DFT results

* MgRuAs (magnesium ruthenium arsenide) [Pnma, orthorhombic]: r2SCAN Ru 4d orbital occupancy per atom 7.6, mean energy of the filled ruthenium 4d states measured from the Fermi level -2.50 eV, As 4s orbital occupancy per atom 1.6, mean energy of the filled arsenic 4s states measured from the Fermi level -12.36 eV, As 4p orbital occupancy per atom 3.9, mean energy of the filled arsenic 4p states measured from the Fermi level -4.76 eV
* HfFe intermetallic [Pm3̄m, cubic]: r2SCAN Hf 5d orbital occupancy per atom 3.1, mean energy of the filled hafnium 5d states measured from the Fermi level -2.35 eV, Fe 3d orbital occupancy per atom 7.0, mean energy of the filled iron 3d states measured from the Fermi level -1.57 eV
* YSc₂Mg₉ intermetallic [R3̄m, rhombohedral]: r2SCAN Y 4d orbital occupancy per atom 2.5, mean energy of the filled yttrium 4d states measured from the Fermi level -1.18 eV, Sc 3d orbital occupancy per atom 2.0, mean energy of the filled scandium 3d states measured from the Fermi level -0.80 eV
* K₂AuAsS₄ [P2₁/m, monoclinic]: r2SCAN+rVV10 As 4p orbital occupancy per atom 2.8, S 3p orbital occupancy per atom 4.7, sulfur 3p band centre (filled states only, valence band top at zero) -2.35 eV
* In₂V₂O₇ (indium vanadium oxide) [Cm, monoclinic]: r2SCAN+U O 2p orbital occupancy per atom 4.9, oxygen 2p band centre (filled states only, valence band top at zero) -4.46 eV
* Mg₂RhAl intermetallic [P4mm, tetragonal]: r2SCAN Rh 4d orbital occupancy per atom 8.7, mean energy of the filled rhodium 4d states measured from the Fermi level -2.91 eV, Al 3p orbital occupancy per atom 2.6, mean energy of the filled aluminum 3p states measured from the Fermi level -3.58 eV
* Sc₂PtSb (scandium platinum antimonide) [Amm2, orthorhombic]: r2SCAN Sc 3d orbital occupancy per atom 1.8, mean energy of the filled scandium 3d states measured from the Fermi level -2.48 eV, Pt 5d orbital occupancy per atom 9.0, mean energy of the filled platinum 5d states measured from the Fermi level -3.70 eV, Sb 5s orbital occupancy per atom 1.6, mean energy of the filled antimony 5s states measured from the Fermi level -10.44 eV
* Tl₃InU₂Se₆ (thallium indium uranium selenide) [C2/m, monoclinic]: r2SCAN+rVV10 U 6d orbital occupancy per atom 2.2, U 5f orbital occupancy per atom 3.0, mean energy of the filled uranium 5f states measured from the Fermi level -0.69 eV, Se 4p orbital occupancy per atom 4.4, mean energy of the filled selenium 4p states measured from the Fermi level -3.28 eV